Formula; Symmetry; Case; Functional; Remark; Result; measured
MAX-phase CGaTi2; -; Pt-on-Ti substitution (Pt(Ti)), site fraction 1/16; PBEsol; -; substitutional energy 2.1 eV; -
La8Sb5Te; I-4; neutral La vacancy defect (Vac(La)) (site 1 of 2), cell size N_atoms = 28; r2SCAN; -; "average outward displacement of the defect's nearest neighbors -0.018 angstrom; largest displacement of a host atom 0.354 angstrom"; -
GeNiZr; P4/nmm; -; PET-OMat-S (machine-learned potential); -; "arithmetic mean of the Voigt and Reuss shear moduli 76.94 GPa; Young's modulus (Voigt–Reuss–Hill average) 196.1 GPa; elastic constant C11 215.7 GPa; elastic constant C12 85.03 GPa; elastic constant C13 116.7 GPa; elastic constant C33 243.4 GPa"; -
KAsF6; C2/m; -; HISS; -; calculated bandgap energy 9.6 eV; -
(10-10) Cd2Se3Zn surface; P31m; 18.8 Å slab; r2SCAN+D4; -; surface formation energy 0.4 J m-2; -
Ba2CdO6Po; Fm-3m; F-on-O substitution (F(O)), site fraction 1/24; r2SCAN+rVV10; doubtful; substitutional energy -1.9 eV; -
Al3GaN8Sc4; Cm; neutral interstitial Ga (Ga(i)), cell size N_atoms = 32; HSE06; -; "calculated largest energy gap near the Fermi level 1.329 eV; calculated occupied-unoccupied gap 0.000 eV"; -
Ag3InMg2; Cmmm; Ga-on-In substitution (Ga(In)), 16.7% Ga doping; HSE06; -; DOS near E_F (about ±0.4 eV) 0.210 states/eV per atom; -
(001) Ba3CaMg surface; Cmcm; 9.3 Å slab; r2SCAN+SOC; -; work function φ 2.5 eV; -
(11-20) Au2GeSb surface; R-3m; 7.9 Å slab; PBEsol; -; surface formation energy 0.7 J m-2; -
(11-20) MgO surface; P63mc; 6.5 Å slab; LDA; doubtful: it includes the strain energy of another functional's geometry; surface formation energy 1.6 J m-2; MgO (Fm-3m): mean surface energy 1 J/m² (298 K, in vacuum)
Ga2MnO8Sb; Cmmm; -; MS-PBEl; -; "DOS near E_F (about ±0.4 eV) 0.229 states/eV per atom; spin polarization around the Fermi energy 75.03 %; max. atomic spin moment m_s 2.532 Bohr magnetons"; -